Computed values

According to LDA (VWN), KRbHg7 (P3m1) (remark: doubtful: it includes the strain energy of another functional's geometry) has an E_mix (ref. Rb₂Hg₇ and K₂Hg₇, both P3̄m1) of 1.216 meV per atom.